[SevenNet-0 (machine-learned potential)] BaIrGa2 (R-3m): G_VRH = 12.39 GPa, aggregate Young's modulus Y (VRH) = 34.85 GPa, structural energy difference relative to the Cmcm form = 23.73 meV/atom, νH = 0.406, polycrystalline P-wave velocity = 3.098 km/s, aggregate shear-wave velocity VS = 1.231 km/s
[PET-OMat-S (machine-learned potential)] Rb3CoH6 (Fm-3m): G_VRH = 13.43 GPa, aggregate Young's modulus Y (VRH) = 33.48 GPa, C11 = 45.62 GPa, C12 = 10.17 GPa, C44 = 11.15 GPa, νH = 0.246
[DFT-PBEsol] Na2HgSiS3Se (Cm): G_VRH = 12.42 GPa, aggregate Young's modulus Y (VRH) = 33.08 GPa, νH = 0.331, polycrystalline P-wave velocity = 3.484 km/s, aggregate shear-wave velocity VS = 1.750 km/s
[MACE-MPA-0 (machine-learned potential)] SrPdCuAsSb (P4/nmm): G_VRH = 22.81 GPa, aggregate Young's modulus Y (VRH) = 61.03 GPa, C11 = 88.78 GPa, C12 = 40.68 GPa, C13 = 51.55 GPa, C33 = 103.2 GPa
[Stillinger-Weber (force field)] HgZn3Se2Te2 (R3m): G_VRH = 25.20 GPa, aggregate Young's modulus Y (VRH) = 67.12 GPa, C11 = 103.4 GPa, C12 = 51.15 GPa, C13 = 46.19 GPa, C33 = 105.2 GPa
[PET-OMAD-S (machine-learned potential)] Cu2CdSnTe4 (Aem2): G_VRH = 13.49 GPa, aggregate Young's modulus Y (VRH) = 36.92 GPa, max. Γ phonon freq. (computed cell) = 193.5 cm-1, ΔE relative to the I-42m configuration = 47.95 meV/atom, νH = 0.368, polycrystalline P-wave velocity = 3.265 km/s
[PET-OMat-S (machine-learned potential)] WCoNi2 (I4/mmm): G_VRH = 111.4 GPa, aggregate Young's modulus Y (VRH) = 290.0 GPa, C11 = 344.1 GPa, C12 = 226.4 GPa, C13 = 171.2 GPa, C33 = 361.9 GPa
[PET-OMat-S (machine-learned potential)] Ca2MgCu4Ga3 (P-4m2): G_VRH = 17.30 GPa, aggregate Young's modulus Y (VRH) = 47.50 GPa, C11 = 81.66 GPa, C12 = 44.74 GPa, C13 = 56.40 GPa, C33 = 86.08 GPa
[MACE-MPA-0 (machine-learned potential)] BaScTi2O6 (P4/mmm): G_VRH = 56.25 GPa, aggregate Young's modulus Y (VRH) = 152.6 GPa, C11 = 278.6 GPa, C12 = 151.2 GPa, C13 = 104.2 GPa, C33 = 319.6 GPa
[DFT-PBEsol] lithium cyanide (Cc), at 0.5 gigapascals: G_VRH = 5.84 GPa, aggregate Young's modulus Y (VRH) = 16.41 GPa, νH = 0.404, polycrystalline P-wave velocity = 5.234 km/s, aggregate shear-wave velocity VS = 2.101 km/s
[MACE-MPA-0 (machine-learned potential)] PdAgSn6 (R-3): G_VRH = 5.68 GPa, aggregate Young's modulus Y (VRH) = 16.37 GPa, C11 = 66.55 GPa, C12 = 47.22 GPa, C13 = 40.19 GPa, C33 = 47.76 GPa
[DFT-PBEsol] Ca2ZnWO6 (R3): G_VRH = 51.24 GPa, aggregate Young's modulus Y (VRH) = 135.7 GPa, C11 = 249.3 GPa, C12 = 132.7 GPa, C13 = 79.43 GPa
[PET-OMat-S (machine-learned potential)] Mn2B2Ga (Cmmm): G_VRH = 82.74 GPa, aggregate Young's modulus Y (VRH) = 215.4 GPa, νH = 0.301, polycrystalline P-wave velocity = 6.364 km/s, aggregate shear-wave velocity VS = 3.394 km/s, Debye temperature from elastic constants = 536.7 K
[PET-MAD-S 1.6 (machine-learned potential)] La2Au6Al (P-3m1): G_VRH = 16.85 GPa, aggregate Young's modulus Y (VRH) = 47.67 GPa, C11 = 111.4 GPa, C12 = 74.28 GPa, C13 = 86.56 GPa, C33 = 132.2 GPa
[PET-OMat-S (machine-learned potential)] TiRu2Pt (P4/mmm): G_VRH = 122.1 GPa, aggregate Young's modulus Y (VRH) = 312.8 GPa, C11 = 349.2 GPa, C12 = 180.6 GPa, C13 = 183.6 GPa, C33 = 344.3 GPa
[MACE-MPA-0 (machine-learned potential)] La6C2BiSb (Fm-3m): G_VRH = 24.02 GPa, aggregate Young's modulus Y (VRH) = 62.83 GPa, C11 = 88.17 GPa, C12 = 37.68 GPa, C44 = 23.24 GPa, νH = 0.308
[SevenNet-l3i5 (machine-learned potential)] BaY2O2 (I4/mmm) (remark: doubtful: it relaxed to a cell whose proportions differ from the given one's by over 8%): G_VRH = 34.52 GPa, aggregate Young's modulus Y (VRH) = 90.83 GPa, C11 = 130.6 GPa, C12 = 51.72 GPa, C13 = 56.22 GPa, C33 = 151.3 GPa
[rev-vdW-DF2] cadmium oxide (P3_221), at the lattice parameters of HgO (remark: doubtful: a control may not isolate what it is meant to, or may not be quite as described): G_VRH = 26.90 GPa, aggregate Young's modulus Y (VRH) = 69.81 GPa, C11 = 87.13 GPa, C12 = 34.18 GPa, C13 = 39.06 GPa, C33 = 127.8 GPa
[PET-OMat-S+D3(BJ) (machine-learned potential)] In2Ga2Te3Se3 (Cm): G_VRH = 13.00 GPa, aggregate Young's modulus Y (VRH) = 34.19 GPa, νH = 0.315
[PET-OMat-S (machine-learned potential)] NiPd3Au2Sn8 (Pm): G_VRH = 23.62 GPa, aggregate Young's modulus Y (VRH) = 64.34 GPa, νH = 0.362, polycrystalline P-wave velocity = 3.438 km/s, aggregate shear-wave velocity VS = 1.599 km/s, Debye temperature from elastic constants = 191.0 K
[PET-OMat-S (machine-learned potential)] BeMnO2 (I-42d) (remark: not the ground state): G_VRH = 49.98 GPa, aggregate Young's modulus Y (VRH) = 134.8 GPa, C11 = 229.4 GPa, C12 = 122.3 GPa, C13 = 133.4 GPa, C33 = 145.0 GPa
[DFT-PBEsol] In4P2AsSb (Pmm2): G_VRH = 26.56 GPa, aggregate Young's modulus Y (VRH) = 68.85 GPa, νH = 0.296, empirical-model Hv = 4.011 GPa, polycrystalline P-wave velocity = 4.168 km/s, aggregate shear-wave velocity VS = 2.243 km/s
[MACE-MPA-0 (machine-learned potential)] PdNi7Si8 (Cm): G_VRH = 69.64 GPa, aggregate Young's modulus Y (VRH) = 182.6 GPa, νH = 0.311, polycrystalline P-wave velocity = 6.406 km/s, aggregate shear-wave velocity VS = 3.354 km/s, Debye temperature from elastic constants = 482.1 K
[PET-MAD-S 1.6 (machine-learned potential)] Mg3RuPd2InGe2 (Amm2): G_VRH = 43.88 GPa, aggregate Young's modulus Y (VRH) = 113.9 GPa, νH = 0.298, polycrystalline P-wave velocity = 4.623 km/s, aggregate shear-wave velocity VS = 2.481 km/s, Debye temperature from elastic constants = 322.4 K
[MACE-MPA-0 (machine-learned potential)] Sc2Rh4PbAl (P4/mmm): G_VRH = 59.67 GPa, aggregate Young's modulus Y (VRH) = 159.1 GPa, C11 = 253.8 GPa, C12 = 96.26 GPa, C13 = 141.4 GPa, C33 = 173.3 GPa
[MACE-MPA-0 (machine-learned potential)] Sn4CSi3 (Amm2): G_VRH = 24.46 GPa, aggregate Young's modulus Y (VRH) = 65.22 GPa, νH = 0.333, empirical-model Hv = 3.693 GPa, polycrystalline P-wave velocity = 4.506 km/s, aggregate shear-wave velocity VS = 2.253 km/s
[DFT-r2SCAN] TlMgBiI6 (P312): G_VRH = 5.82 GPa, aggregate Young's modulus Y (VRH) = 15.41 GPa, C11 = 28.42 GPa, C12 = 14.46 GPa, C13 = 10.20 GPa
[rigid-ion Morse (force field)] tricalcium aluminate (I4/mmm): G_VRH = 45.85 GPa, aggregate Young's modulus Y (VRH) = 124.9 GPa, C11 = 197.1 GPa, C12 = 190.0 GPa, C13 = 80.43 GPa, C33 = 264.6 GPa; vs experimental value: Ca3Al2O6 (Pa-3): Young's modulus = 145 GPa
[MACE-MPA-0 (machine-learned potential)] Cr2Pd3Pt3 (Fmmm) (remark: not the ground state): G_VRH = 90.49 GPa, aggregate Young's modulus Y (VRH) = 236.1 GPa, max. Γ phonon freq. (computed cell) = 230.9 cm-1, νH = 0.305, polycrystalline P-wave velocity = 4.818 km/s, aggregate shear-wave velocity VS = 2.553 km/s
[PET-OMat-S (machine-learned potential)] Cs3BiAs6Se12 (P-3): G_VRH = 5.69 GPa, aggregate Young's modulus Y (VRH) = 14.14 GPa, C11 = 22.98 GPa, C12 = 3.43 GPa, C13 = 4.60 GPa, C33 = 13.43 GPa
[DFT-PBEsol] GaAlBSb3 (Cm): G_VRH = 39.26 GPa, aggregate Young's modulus Y (VRH) = 97.92 GPa, νH = 0.247, empirical-model Hv = 5.929 GPa, polycrystalline P-wave velocity = 4.702 km/s, aggregate shear-wave velocity VS = 2.726 km/s
[SevenNet-0 (machine-learned potential)] Fe5Pt3 (C2/m): G_VRH = 37.38 GPa, aggregate Young's modulus Y (VRH) = 100.9 GPa, νH = 0.349, polycrystalline P-wave velocity = 3.477 km/s, aggregate shear-wave velocity VS = 1.674 km/s, Debye temperature from elastic constants = 235.6 K